DFT results

| Formula | System | Theory | Remark | Segregation energy from an interstitial site in bulk Al3Sc (negative if bound) (most stable site) [eV] |
|---|---|---|---|---|
| interstitial F at the coincidence interface of Al3Sc(111) with N-terminated WC-type TaN(0001) | 1 solute per 0.87 nm², 1:4 surface unit cell match, twist angle 0°, TaN strain -1.6% and -1.6% | PBEsol | not checked against measurements; an idealized interface, with no sites tried inside the TaN | -0.98 |